Computed values

BaSn2S4 (Pnma, orthorhombic) by r2SCAN+rVV10 → VBM-referenced center of mass of the occupied S 3p partial DOS -2.60 eV
KCuPaSe3 (Cmcm, orthorhombic) by r2SCAN+rVV10 → VBM-referenced center of mass of the occupied Pa 5f partial DOS -1.03 eV, Se 4p PDOS per atom integrated over occupied states 4.6, VBM-referenced center of mass of the occupied Se 4p partial DOS -3.51 eV
Bi3PoCl7 (P3m1, trigonal) by r2SCAN+rVV10 → VBM-referenced center of mass of the occupied Cl 3p partial DOS -2.45 eV
MnNpSn2S5 (Cmc2_1, orthorhombic) by r2SCAN+rVV10 → VBM-referenced center of mass of the occupied Sn 5s partial DOS -5.33 eV, Sn 5p PDOS per atom integrated over occupied states 1.6, S 3p PDOS per atom integrated over occupied states 4.6, VBM-referenced center of mass of the occupied S 3p partial DOS -2.88 eV
Cs2LiGaAs2 (Ibam) by r2SCAN+rVV10 → VBM-referenced center of mass of the occupied As 4s partial DOS -9.69 eV, As 4p PDOS per atom integrated over occupied states 4.3, VBM-referenced center of mass of the occupied As 4p partial DOS -1.54 eV
ThPo2I2 (C2/m, monoclinic) by r2SCAN+rVV10 → VBM-referenced center of mass of the occupied I 5p partial DOS -2.72 eV
Cs3SnGe2Br9 (P-3m1, trigonal) by r2SCAN+rVV10 → VBM-referenced center of mass of the occupied Ge 4s partial DOS -7.79 eV, Ge 4p PDOS per atom integrated over occupied states 1.7, Br 4p PDOS per atom integrated over occupied states 5.5, VBM-referenced center of mass of the occupied Br 4p partial DOS -3.69 eV
PuBr2Cl6 (C2/c, monoclinic) by r2SCAN+rVV10 → VBM-referenced center of mass of the occupied Cl 3p partial DOS -2.50 eV
Rb2LiCmCl6 (Fm-3m, cubic) by r2SCAN+rVV10 → VBM-referenced center of mass of the occupied Cl 3p partial DOS -1.62 eV
K2FeP2S6 (P2_1/c, monoclinic) by r2SCAN → VBM-referenced center of mass of the occupied S 3p partial DOS -3.00 eV
Ba5Al2As6 (Pbam, orthorhombic) by r2SCAN+rVV10 → VBM-referenced center of mass of the occupied As 4p partial DOS -1.90 eV
KIn3S5 (C2/m, monoclinic) by r2SCAN → VBM-referenced center of mass of the occupied S 3p partial DOS -1.84 eV